Calculated properties

Crystal  Method  Remark  Migration energy of the Al–vacancy pair on Cu sites along [11̄0] [eV]  Migration energy of the Al–vacancy pair on Cu sites along [116̄] [eV]  Al interstitial(cy) migration barrier along [11̄0] [eV]  Al interstitial(cy) migration barrier along [116̄] [eV]
Al diffusion along the Σ19 (331)[1-10] symmetric tilt grain boundary in fcc Cu  GGA-PBEsol  the same calculation in r2SCAN missed its lab check  0.64  0.66  0.52  0.68